DFT results

r²SCAN run on ScNb4Ru5 (P4/mmm) finished: magnetic moment = 0.12 μB/atom
r2SCAN+U run on LiCrP2O7 (P21) finished: magnetic moment = 0.27 μB/atom